Computed values

- ordered W0.5Mo0.5S2 (space group P2/m): WC density of states within about 0.2 eV of the Fermi energy 0.342 states/eV per atom
- PdTa2S4Se2, 2D slab: GGA-PBEsol density of states within about 0.2 eV of the Fermi energy 0.139 states/eV per atom
- Mn3AlC (space group Pm-3m), under uniaxial strain of -2.4% in the [110] direction, other dimensions fixed: revPBE density of states within about 0.2 eV of the Fermi energy 0.712 states/eV per atom, spin polarization ratio near the Fermi energy -40.34 %, maximum spin magnetic moment on a single atom 1.307 μB [experiment: unstrained Mn3AlC (perovskite type, Pm-3m): ordered moment = 1.25 μB (for Mn)]
- KScCo2O6 (space group P4/mmm): GGA-PBEsol density of states within about 0.2 eV of the Fermi energy 0.471 states/eV per atom, spin polarization ratio near the Fermi energy -24.16 %, maximum spin magnetic moment on a single atom 1.004 μB